Calculated properties

Task: estimate the r2SCAN meta-GGA result for a substitutional Ge impurity at the Pd site (Ge_Pd) in delta-Pd₂Al₃ (x_Ge = 8.33%).
Answer: density of states within about 0.4 eV of the Fermi level 0.191 states/eV per atom

Q: What does SevenNet-0 (machine-learned potential) give for a substitutional Cd impurity at the In site (Cd_In) (next to 8 In and 4 Y) in YScIn₆ (P4/mmm) (1-in-24 replacement)?
A: The substitution energy is 0.09 eV.